Calculated properties

r²SCAN+SOC gives SnNbMoO6 (space group P4_2nm) an anisotropy constant K of -0.78 MJ/m³ and a magnetic anisotropy energy (MAE) of -0.53 meV per magnetic atom.
r²SCAN+SOC predicts that ThCo2Sn2 (space group P4/nmm) has an anisotropy constant K of 0.44 MJ/m³ and a magnetic anisotropy energy (MAE) of 0.14 meV per magnetic atom.
r²SCAN+SOC gives TaMo2O6 (space group P4_2nm) an anisotropy constant K of 0.38 MJ/m³ and a magnetic anisotropy energy (MAE) of 0.13 meV per magnetic atom.
r²SCAN+SOC gives TiNi7 (space group P-6m2) an anisotropy constant K of 0.072 MJ/m³ and a magnetic anisotropy energy (MAE) of 0.0099 meV per magnetic atom.
r²SCAN+SOC gives VFeRhGa (space group F-43m) an anisotropy constant K of -0.44 MJ/m³ and a magnetic anisotropy energy (MAE) of -0.14 meV per magnetic atom.
r²SCAN+SOC predicts that Sc5CoIn4 (space group P4/mmm) has an anisotropy constant K of -0.0013 MJ/m³ and a magnetic anisotropy energy (MAE) of -0.0017 meV per magnetic atom.
r²SCAN+SOC gives Ni5RhGa2 (space group Pbam) an anisotropy constant K of 0.080 MJ/m³ and a magnetic anisotropy energy (MAE) of 0.0077 meV per magnetic atom.
r²SCAN+SOC predicts that VCoNiPt (space group Pmmm) has an anisotropy constant K of 0.76 MJ/m³ and a magnetic anisotropy energy (MAE) of 0.12 meV per magnetic atom.
r²SCAN+SOC gives Ca2MgMnSe4 (space group P2/m) an anisotropy constant K of 0.022 MJ/m³ and a magnetic anisotropy energy (MAE) of 0.025 meV per magnetic atom.
r²SCAN+SOC gives Zr3FeCo8 (space group R3m) an anisotropy constant K of 0.0030 MJ/m³ and a magnetic anisotropy energy (MAE) of 0.0003 meV per magnetic atom.
r²SCAN+SOC gives CoRhPt2 (space group Cmmm) an anisotropy constant K of 1.01 MJ/m³, a magnetic anisotropy energy (MAE) of 0.35 meV per magnetic atom, a μ₀H_K of 3.8 T, a magnetic hardness parameter κ of 1.70 and a theoretical (BH)_max of 87 kJ/m³.
r²SCAN+SOC gives Ti3Fe8Sn (space group R3m) an anisotropy constant K of -0.13 MJ/m³ and a magnetic anisotropy energy (MAE) of -0.017 meV per magnetic atom.